[DFT-r2SCAN] CaGaPt (11-20) [P-6m2], 8.6-Å-thick slab: mean distance to the nearest neighbour = 2.621 Å, distance between the film's outermost nuclei = 6.767 Å, shortest distance between two atoms = 2.422 Å